DFT results

Q: What does PBEsol ΔSCF on r²SCAN+rVV10 geometries give for a surface Cu atom (bonded to 8 Cu, and to N of the adsorbate; 0.1 Å above the adsorbate-free surface's top heavy atom; one of 2 alike) beside the adsorbed product of the step NH3 → NH2* + H* (NH3 dissociates at a bond to H) on clean (100) surface of copper (θ = 0.99 nm⁻²) (remark: the product may have lower forms)?
A: The Cu 2p3/2 core-level binding energy relative to E_F (calibrated against one experimental peak) is 932.41 eV and the Cu 2p3/2 chemical shift referenced to the substrate's own Cu 2p3/2 line is -0.40 eV.

Task: estimate the PBEsol ΔSCF on r²SCAN+rVV10 geometries result for a surface Cu atom (bonded to 2 O; 0.7 Å below the adsorbate-free surface's top heavy atom) beside reacted GaMe3 (split into C2H6Ga (on O) and CH3O (with O from the slab, with no bond to the surface)) on bare Cu2O(111) (coverage 0.81 per nm²) (remark: its lab check passed, but had no case like this; another termination may be more stable; the surface is metastable, as it has a lower form; includes a rearrangement of the slab; its calibration, in a metal, may not carry over; other products may be lower; less sure for a transition metal in a compound).
Answer: binding energy E_b of the copper 2p3/2 level with respect to the vacuum level of the surface without adsorbates (calibrated to one measured line) 937.62 eV